{"compound": "Sc9In3N2", "space_group": "P-3m1", "method": "r2SCAN meta-GGA", "logarithmic volume derivative of the magnetic moment": 0.72, "K [GPa]": 90.7}